According to MS-PBEl, the In<sub>Se</sub><sup>0</sup> defect (3-fold site) in YInSe<sub>2</sub> in #160 (28-atom supercell) (remark: doubtful: the moment doesn't fit the electron count, so bands are partly filled on this k-mesh) has a net spin magnetization integrated over the cell of 0.556 μ_B and a largest local spin magnetic moment μ<sub>spin</sub> of 0.047 μ_B.
At the PBEsol level, a (110)-oriented NbPdGa surface in #107 (8.2 Å thick layer) shows a DOS within ~0.2 eV of E<sub>F</sub> of 0.672 states/eV per atom.
At the HSE06 level, the (100) surface of Sc2Ga3AlN6 in C2/m (4.5 Å film) shows an electron affinity of 2.60 eV.
At the OFR2 level, the V<sub>Se</sub><sup>0</sup> defect (site 7 of 8) in PtSnTa<sub>2</sub>Se<sub>8</sub> in #156 (supercell size: 36 atoms, reference: pure elements) (remark: doubtful: it includes the strain energy of another functional's geometry) shows an E<sub>form</sub> of 2.58 eV.
At the LAK level, Ba<sub>3</sub>Sr<sub>2</sub>CaO<sub>6</sub> in #189 (remark: doubtful: it includes the strain energy of another functional's geometry) shows a formation energy referenced to the P-6m2 phases of BaSrO<sub>2</sub> and BaCaO<sub>2</sub> of 3.456 meV per atom.
At the HSE06 level, the V<sub>Mg</sub><sup>0</sup> defect in RbKMg<sub>2</sub>Bi<sub>2</sub> in #99 (24-atom supercell) (remark: doubtful: the moment doesn't fit the electron count, so bands are partly filled on this k-mesh) shows a theoretical maximum gap around the Fermi energy of 0.360 eV, a theoretical occupied-unoccupied gap of 0.000 eV, a net spin magnetization integrated over the cell of 1 μ_B and a largest local spin magnetic moment μ<sub>spin</sub> of 0.206 μ_B.
At the PBEsol level, the Cd<sub>Ga</sub> defect (14-fold site) in YRh<sub>4</sub>CuGa<sub>2</sub> in #123 (1/8 substitution) shows a DOS within ~0.4 eV of E<sub>F</sub> of 0.579 states/eV per atom.
According to PBEsol+DMFT, V<sub>2</sub>Pt<sub>3</sub>Pd in #65 has a largest long-lived d-shell local moment in the paramagnetic state of 0.733 μ_B, a highest instantaneous on-site magnetic moment of the d electrons of 2.007 μ_B and a quasiparticle mass renormalisation of 1.530.
At the HSE06 level, the Ru<sub>Ge</sub><sup>0</sup> defect (8-fold site) in Ru<sub>3</sub>PtNi<sub>3</sub>Ge<sub>4</sub> in #156 (supercell size: 33 atoms, reference: pure elements) (remark: doubtful: it includes the strain energy of another functional's geometry) shows an E<sub>form</sub> of 2.17 eV.
According to PBEsol+D3, the V<sub>Cs</sub><sup>0</sup> defect in Cs<sub>2</sub>PbCl<sub>6</sub> in #147 (27-atom supercell) has a net spin magnetization integrated over the cell of 0.993 μ_B and a largest local spin magnetic moment μ<sub>spin</sub> of 0.094 μ_B.
At the PBEsol level, a (110)-oriented Au<sub>5</sub>Cu<sub>3</sub> surface in #123 (6.0 Å thick layer) (remark: doubtful) shows a DOS within ~0.2 eV of E<sub>F</sub> of 0.327 states/eV per atom.
According to MACE-MPA-0 (machine-learned potential), MgHf2Ni2 in P4/mbm has a B<sub>0</sub> of 118 GPa.
At the PBEsol level, Ta<sub>2</sub>CrS<sub>6</sub> in #12 shows a DOS within ~0.4 eV of E<sub>F</sub> of 0.295 states/eV per atom, a near-E<sub>F</sub> spin polarization of -38.70 % and a largest local spin magnetic moment μ<sub>spin</sub> of 2.843 μ_B.
At the PBEsol level, the V<sub>Nb</sub><sup>0</sup> defect in half-Heusler NbIrGe in #216 (24-atom supercell) (remark: doubtful) shows a net spin magnetization integrated over the cell of 0.333 μ_B and a largest local spin magnetic moment μ<sub>spin</sub> of 0.049 μ_B.
At the PBEsol level, the (010) surface of Mo3CoNi2Si3 in Imm2 (8.1 Å film) shows a DOS within ~0.2 eV of E<sub>F</sub> of 0.672 states/eV per atom.
At the PBEsol level, Zr3Mn3Ge2Si in P-62m shows a B<sub>0</sub> of 95 GPa.
According to LDA, the V<sub>N</sub><sup>0</sup> defect (site 1 of 2) in Zr<sub>3</sub>W<sub>3</sub>N<sub>4</sub> in #5 (supercell size: 30 atoms, reference: pure elements) (remark: doubtful: it includes the strain energy of another functional's geometry) has an E<sub>form</sub> of 3.54 eV.
At the GAM level, the Au<sub>Ru</sub> defect in Ru<sub>2</sub>Al<sub>3</sub> in #139 (1/18 substitution) shows a DOS within ~0.4 eV of E<sub>F</sub> of 0.296 states/eV per atom.
According to optB86b-vdW, the (100) surface of SrScHfPt2 in I-4m2 (9.1 Å film) has a work function Φ of 3.60 eV.
According to rev-vdW-DF2, InGa3Al2Te6 in Cm has a theoretical VBM–CBM gap of 0.95 eV.
At the r²SCAN level, Mo substituting for Ta in Ta2O5 in Cmmm (8.33% Mo) shows a theoretical maximum gap around the Fermi energy of 1.459 eV and a theoretical occupied-unoccupied gap of 0.790 eV. As measured, undoped Ta2O5 (phase not stated) has a band gap of 3.9 eV.
According to TM, a (10-10)-oriented Mg<sub>3</sub>IrCu<sub>2</sub> surface in #164 (7.6 Å thick layer) has a work function Φ of 3.46 eV.
According to PBEsol, Ga substituting for Si (site 2 of 3) in Mg9Si5 in P63/m (1 in 10) has an energy of substitution of 0.14 eV.
According to PBEsol, the Au<sub>Al</sub> defect (next to 8 Al and 4 Ti) in TiAl<sub>2</sub> in #141 (1/16 substitution) has an a-axis length of 3.930 angstrom, a cell parameter along the c axis of 24.21 angstrom, a mean distance between the dopant and its 12 nearest neighbours of 2.809 angstrom and a change in cell volume per atom of 0.172 %.